Simulation summary

Task: estimate the LDA result for Cu2PN2Br (space group P-6m2, #187) (on the lattice of Cu2VN2Br).
Answer: electronic density of states near the Fermi level (within about 0.2 eV) 0.269 states/eV per atom

Task: estimate the PBEsol result for bcc Pt.
Answer: electronic density of states near the Fermi level (within about 0.2 eV) 0.999 states/eV per atom and Fermi velocity averaged over the Fermi surface 6.640 10⁵ m/s

Q: What does LDA give for TiPd4AlI2 (space group Imm2) (+1.2% biaxial strain in the (001) plane)?
A: The electronic density of states near the Fermi level (within about 0.2 eV) is 0.715 states/eV per atom.

Q: What does PBE+U give for TiYO3 (space group Pm-3m, #221)?
A: The electronic density of states near the Fermi level (within about 0.2 eV) is 0.430 states/eV per atom.

Q: What does PBE give for TaWCo4 (space group F-43m) (spins ferromagnetic)?
A: The electronic density of states near the Fermi level (within about 0.2 eV) is 1.629 states/eV per atom, the DOS spin polarization near EF is -17.32 % and the maximum site-projected spin moment is 0.322 μ_B.

Task: estimate the LAK result for NiAs-type MoN (space group P63/mmc).
Answer: electronic density of states near the Fermi level (within about 0.2 eV) 0.475 states/eV per atom and Fermi velocity averaged over the Fermi surface 6.854 10⁵ m/s

Task: estimate the SCAN result for Sc2In (space group P63/mmc) (-1.2% biaxial strain in the (10-10) plane).
Answer: electronic density of states near the Fermi level (within about 0.2 eV) 1.315 states/eV per atom

Q: What does PBE+D3 give for fcc Cu?
A: The electronic density of states near the Fermi level (within about 0.2 eV) is 0.297 states/eV per atom and the Fermi velocity averaged over the Fermi surface is 10.92 10⁵ m/s.

Q: What does PBE give for FeNaAs (space group P4/nmm, #129) (+1.2% biaxial strain in the (001) plane)?
A: The electronic density of states near the Fermi level (within about 0.2 eV) is 0.492 states/eV per atom.

Task: estimate the PBEsol result for BiHgAg2 (space group F-43m, #216).
Answer: electronic density of states near the Fermi level (within about 0.2 eV) 0.597 states/eV per atom and Fermi velocity averaged over the Fermi surface 7.709 10⁵ m/s

Q: What does PBEsol give for CoFeCaP2 (space group I-4m2, #119) (on the lattice of CaFeCoAs2)?
A: The electronic density of states near the Fermi level (within about 0.2 eV) is 0.672 states/eV per atom.

Q: What does MS2 give for SnGaMn6 (space group P-6m2, #187) (spins alternating (0001) planes)?
A: The electronic density of states near the Fermi level (within about 0.2 eV) is 0.660 states/eV per atom, the DOS spin polarization near EF is -13.20 % and the maximum site-projected spin moment is 2.050 μ_B.

Task: estimate the LAK result for NdCd (space group Pm-3m) (+2% biaxial strain in the (110) plane).
Answer: electronic density of states near the Fermi level (within about 0.2 eV) 2.673 states/eV per atom, Fermi velocity averaged over the Fermi surface 1.598 10⁵ m/s, DOS spin polarization near EF 75.30 %, maximum site-projected spin moment 3.332 μ_B, strain energy Es -1.748 meV per atom and mean biaxial stress (tension positive) 1.452 GPa

Task: estimate the r2SCAN result for Ge4C (space group Imma, #74).
Answer: electronic density of states near the Fermi level (within about 0.2 eV) 0.162 states/eV per atom

Q: What does PBEsol give for Sc4Te2Se (space group R-3m, #166)?
A: The electronic density of states near the Fermi level (within about 0.2 eV) is 0.987 states/eV per atom.

Task: estimate the PBEsol result for NiCo2Fe (space group P2/m, #10) (on the lattice of FeCo2Pd).
Answer: electronic density of states near the Fermi level (within about 0.2 eV) 0.981 states/eV per atom, Fermi velocity averaged over the Fermi surface 2.805 10⁵ m/s, DOS spin polarization near EF -65.21 % and maximum site-projected spin moment 2.693 μ_B